Computed values

Calculations on wurtzite Al0.75Sc0.25N doped with 16.7% Y on the cation sites ((0001)-oriented film at -1% biaxial strain, single Al28Sc12Y8N48 special quasirandom structure) with r2SCAN+rVV10 yield a mean Bader charge on Al atoms of 2.49 e, a mean Bader charge on Y atoms of 1.96 e, a mean Bader charge on Sc atoms of 1.88 e and a mean Bader charge on N atoms of -2.25 e.
With ωB97M-V//ωB97X-D3(BJ), we obtain for the gas-phase dissociative electron attachment e⁻ + RhCp(CNMe) → Rh(CNMe) + Cp⁻ (CNMe: methyl isocyanide) (remark: not checked against measurements; a ground state's spin is unsure) a thermodynamic threshold energy at 0 K of 1.07 eV.
Calculations on B incorporated on the Si sublattice in beta-Si3N4 (μ_tot(q = 0) = 1 μB, μ_tot(q = -1) = 0 μB) with r2SCAN (remark: this method missed its lab check) yield a (0/-) CTL above the VBM of 0.34 eV and a (0/-) CTL below the CBM of 4.64 eV.
Calculations on a-InGaZnO4 containing one V_O (average over samples) with HISS + transition-state theory with r2SCAN prefactors (remark: a learned potential made the glass; not checked against measurements) yield a trap-limited defect diffusivity at 100 °C as log10(D in cm²/s), EF at the CBM, trapping in charge state 0 of -24.6, a trap-limited defect diffusivity at 200 °C as log10(D in cm²/s), EF at the CBM, trapping in charge state 0 of -19.6, a trap-limited defect diffusivity at 300 °C as log10(D in cm²/s), EF at the CBM, trapping in charge state 0 of -16.4 and a trap-limited defect diffusivity at 400 °C as log10(D in cm²/s), EF at the CBM, trapping in charge state 0 of -14.1.
Calculations on Ni incorporated on the Ga sublattice in monoclinic Ga2O3 (charge -1, spin 1, on the Ga site with 6 O at a mean 2.00 Å, about Cs symmetry, nucleus: Ga with 6 O at 1.90 to 2.12 Å, 3.02 Å from the atom with the most spin, mean of 2 alike) with PBEsol on HSE06 geometries (remark: the isotropic part lacks core polarization) yield a ⁶⁹Ga isotropic hyperfine coupling of -10.6 MHz and an anisotropic part (A∥ − a_iso)/2 of the ⁶⁹Ga hyperfine interaction of 0.40 MHz.
With LDA, we obtain for polar orthorhombic (Pca21) ZrO2 with Ca on 3.12% of the cation sites and compensating vacancies on 1.56% of the O sites ((001) film, +1% biaxial strain, Zr31CaO63 SQS cell, homogeneous polarization switching via the tetragonal phase) (remark: the same calculation in r2SCAN+rVV10 missed its lab check; real films switch at far lower fields) a forward intrinsic coercive field (maximum-slope estimate from the switching path) of 7.8 MV/cm and an intrinsic coercive field for backward switching, from the steepest slope of the energy path of 6.0 MV/cm.
With scalar-relativistic r2SCAN, we obtain for a pair of neutral B and Ar atoms in vacuum (lowest electronic state found, relative to the separated-atom limit) (remark: not checked against measurements) an interaction energy at a separation of 0.07 Å of 11571.9 eV, an interaction energy at a separation of 0.1 Å of 6863.1 eV, an interaction energy at a separation of 0.125 Å of 4837.5 eV, an interaction energy at a separation of 0.15 Å of 3593.2 eV, an interaction energy at a separation of 0.2 Å of 2189.3 eV and an interaction energy at a separation of 0.25 Å of 1428.1 eV.
Calculations on the aqueous conversion of [Co(C4H4O4)(H2O)5] (octahedral, quartet, ligand bound by 1 carboxyl O) to [Co(C4H4O4)(H2O)4] (octahedral, quartet, ligand bound by 2 carboxyl O) (balanced by liquid water; ligand, in any protonation state: succinate) with PBE0-D3(BJ)/SMD//B3LYP-D4 with no outer waters (remark: not checked against measurements) yield a ΔG° at 25 °C of 10.8 kJ/mol.
With ωB97M-V//ωB97X-D3(BJ), we obtain for the removal of one oxygen atom from an isolated NbO2(OH) molecule to leave NbO(OH) (remark: not checked against measurements) a ΔE_diss(0 K) of 6.69 eV.
With PBEsol, we obtain for Rh substituting for Ru at the basal ⟨a⟩ edge dislocation in hexagonal Ru (No. 194) (Burgers vector b = 1/3⟨11-20⟩, dislocation line ∥ ⟨1-100⟩, glide plane (0001), defect spacing along the line 9.3 Å) (remark: the same calculation in r2SCAN missed its lab check in other metals) a binding energy to the dislocation (positive = attractive) of 0.24 eV.
Calculations on hexafluorobutadiene adsorbed on bare rutile TiO2(110) (adsorbed as the whole molecule, 0.87 per square nanometre) with r2SCAN+rVV10 (remark: the gap nearly closes, so it's sensitive to the cell and method) yield a shortest interfacial F-Ti bond, adsorbate F to substrate Ti of 2.57 Å, a shortest interfacial C-O bond, adsorbate C to substrate O of 1.35 Å, a largest C-C bond length change, adsorbed minus free molecule of 0.183 Å and a largest change in carbon-fluorine bond length on adsorption of 0.049 Å.
Calculations on the reaction B(CF3)Cl2(g) + e⁻ → BCl2(g) + CF3⁺(g) + 2e⁻ with CCSD(T)//ωB97X-D3(BJ) (remark: not checked against measurements) yield a thermodynamic threshold energy at 0 K of 13.35 eV.